Computed values

Crystal & Symmetry & Functional & Remark & Highest zone-center phonon [cm⁻¹] \\
\hline
TaTiCd & #129 & DFT (PBEsol) & without LO-TO splitting & 248 \\
ordered Ge$_{0.5}$Si$_{0.5}$C & #160 & DFT (PBEsol) & without LO-TO splitting & 927 \\